Computed values

PBEsol run on AgCuSi [F-43m] finished: elastic Debye temperature = 278.3 K